First-principles data

| Compound | System | Functional | Remark | Adsorbate-induced vacuum level shift relative to the adsorbate-free surface [eV] |
|---|---|---|---|---|
| amorphous Al2O3 with 7.2 OH per nm² | intact adsorbed HfF4, coverage 0.90 per nm² | r2SCAN on r2SCAN+rVV10 geometries | one small patch, and a learned potential made the glass; the surface is metastable, as it has a lower form; a bond of the surface opens | 1.16 |
| hydroxylated m-HfO2(-111) slab with 2.3 singly coordinated and 2.3 bridge-bonded OH groups per nm² of surface | reacted HfCl4 (split into Cl3Hf (on Hf and O) and Cl (on Hf)), adsorbed at a surface density of 0.76 × 10¹⁴ per cm² | r2SCAN on r2SCAN+rVV10 geometries | other products may be lower | 0.90 |
| (101)-oriented α-cristobalite SiO2 with a single-silanol surface concentration of 4.9 × 10¹⁴ cm⁻² | adsorbed product of the step O-Si(nPr)Cl2* + H → O-Si(nPr)Cl* + HCl (earlier: Si(nPr)Cl3 binds at O-H and loses Cl as HCl), adsorbed at a surface density of 0.61 × 10¹⁴ per cm² | r2SCAN on r2SCAN+rVV10 geometries | the product may have lower forms | -0.13 |
| NH2/H-terminated Si(100)-(2×1) (one of each per dimer, all NH2 on the same side of the dimer row) | intact adsorbed SiHCl3, adsorbed at a surface density of 0.85 × 10¹⁴ per cm² | r2SCAN on r2SCAN+rVV10 geometries | - | 1.07 |
| NH2- and NH-covered beta-phase Si3N4(0001) (6.0 and 6.0 per nm², respectively) | adsorbed product of the step N-SiH3* + H → N-SiH2* + H2 (earlier: SiH3(NiPr2) binds at N-H and loses NiPr2 as HNiPr2), adsorbed at a surface density of 0.67 × 10¹⁴ per cm² | r2SCAN on r2SCAN+rVV10 geometries | the product may have lower forms | 0.36 |